{"compound": "Ba-Pt-Zn compound Ba2PtZn", "space_group": "Amm2", "method": "r²SCAN+SOC", "density of states N(E) averaged over approximately EF ± 0.2 eV [states/eV per atom]": 0.717, "mean carrier speed at the Fermi energy [10⁵ m/s]": 3.496}
{"compound": "lanthanum platinum palladium phosphide (La2PtPdP2)", "space_group": "P-6m2", "system": "+1% biaxial strain in the (0001) plane", "method": "SOGGA", "density of states N(E) averaged over approximately EF ± 0.2 eV [states/eV per atom]": 0.341, "elastic strain energy [meV atom⁻¹]": 3.115, "mean in-plane stress σ∥ (positive = tensile) [GPa]": 2.541}